{"formula": "amorphous InGaZnO4 with a low mass density of 5.24 g cm⁻³", "case": "O atom (bonded to 2 In, 1 Ga and 1 Zn at 1.82 to 2.27 Å), no defects, quench #7", "xc": "r2SCAN with semicore states", "remark": "such values missed their lab check; a learned potential made the glass", "¹⁷O quadrupole coupling constant (C_Q) [MHz]": -4.06}